DFT results

rock-salt UBi by PBEsol → magnetization M 1.36 μ_B/atom
tetragonal V₂CrCo in P4/mmm, (110) slab, film thickness 6.1 Å by N12 → magnetization M 0.13 μ_B/atom
orthorhombic MgNi₅ in Cmmm, (100) slab, film thickness 10.7 Å by PBEsol → magnetization M 0.38 μ_B/atom
tetragonal Ru₂CoNi₂Al₅ in P4/mmm, (110) slab, film thickness 6.2 Å by PBEsol → magnetization M 0.02 μ_B/atom
tetragonal IrNiCu₂ in P4mm, (110) slab, film thickness 3.7 Å by HSE06 → magnetization M 0.58 μ_B/atom
monoclinic RuCo₂Ni₃Al₆ in P2/m by HSE06 → magnetization M 0.16 μ_B/atom
VZnGa2 in I-4m2, (100) surface, 9.1 Å film by PBEsol → magnetization M 0.13 μ_B/atom
CoAu₅, (101)-oriented slab, slab thickness ca. 11 Å, Miller indices {331} in the underlying cubic lattice, Ni substitution at the outermost Au positions by HSE06 → magnetization M 0.53 μ_B/atom
Pt₈Al, (100)-oriented slab, slab thickness ca. 8 Å, Miller indices {110} in the underlying cubic lattice, Ni substitution at the outermost Pt positions by r²SCAN → magnetization M 0.39 μ_B/atom
hexagonal Ti₂NiAl₃ in P6₃/mmc by MS1 (remark: doubtful) → magnetization M 0.40 μ_B/atom
tetragonal Ni₈P in I4/mmm, (110) slab, film thickness 10.3 Å by r²SCAN → magnetization M 0.45 μ_B/atom
Pd2Ni in I4/mmm, (100) surface, 4.1 Å film by optB88-vdW → magnetization M 0.54 μ_B/atom
monoclinic MnOF₂ in P2₁/c by r²SCAN → magnetization M 1.00 μ_B/atom
WRhNi6 in I4/mmm, (100) surface, 9.1 Å film by r²SCAN → magnetization M 0.24 μ_B/atom
orthorhombic V₂Fe₃Pt₃ in C222 by r²SCAN (remark: doubtful) → magnetization M 0.69 μ_B/atom
rhombohedral ErHCl in R3̄m, two-dimensional crystal, N = 2 layers by rVV10 → magnetization M 0.88 μ_B/atom